Calculated properties

compound  space group  theory  result
Al2CoNi  P4/mmm, tetragonal  r²SCAN + spin-orbit coupling  magnetocrystalline anisotropy constant -0.062 MJ/m³; E_MAE -0.018 meV per magnetic atom
AlCo2Fe2GaV2  P-4m2, tetragonal  r²SCAN + spin-orbit coupling  magnetocrystalline anisotropy constant 0.0033 MJ/m³; E_MAE 0.0005 meV per magnetic atom
Fe3Ni2Rh2  C2/m, monoclinic  r²SCAN + spin-orbit coupling  magnetocrystalline anisotropy constant 0.40 MJ/m³; E_MAE 0.044 meV per magnetic atom; μ₀H_a 0.61 T; hardness parameter κ 0.43; theoretical limit of the magnetic energy product (BH)_max 511 kJ/m³
Fe3Hf2Ir  P6_3/mmc, hexagonal  r²SCAN + spin-orbit coupling  magnetocrystalline anisotropy constant 2.60 MJ/m³; E_MAE 0.48 meV per magnetic atom
LaCrAsO  P4/nmm  r²SCAN + spin-orbit coupling  magnetocrystalline anisotropy constant 0.30 MJ/m³; E_MAE 0.14 meV per magnetic atom
Fe3NiRh2  Cmmm, orthorhombic  r²SCAN + spin-orbit coupling  magnetocrystalline anisotropy constant 0.0058 MJ/m³; E_MAE 0.0007 meV per magnetic atom
Fe5Sb2  Ibam, orthorhombic  r²SCAN + spin-orbit coupling  magnetocrystalline anisotropy constant 0.0046 MJ/m³; E_MAE 0.0006 meV per magnetic atom
Mg6MnS8  Fm-3m, cubic  r²SCAN + spin-orbit coupling  magnetocrystalline anisotropy constant -0.0027 MJ/m³; E_MAE -0.0047 meV per magnetic atom
NiCu  C2/m  r²SCAN + spin-orbit coupling  magnetocrystalline anisotropy constant 0.24 MJ/m³; E_MAE 0.033 meV per magnetic atom
MnPt2Ta  P4/mmm, tetragonal  r²SCAN + spin-orbit coupling  magnetocrystalline anisotropy constant -0.81 MJ/m³; E_MAE -0.30 meV per magnetic atom
Fe2Ni3Pd2  C2/m  r²SCAN + spin-orbit coupling  magnetocrystalline anisotropy constant 0.046 MJ/m³; E_MAE 0.0050 meV per magnetic atom
CoPt3V2  Cmmm, orthorhombic  r²SCAN + spin-orbit coupling  magnetocrystalline anisotropy constant 1.21 MJ/m³; E_MAE 0.21 meV per magnetic atom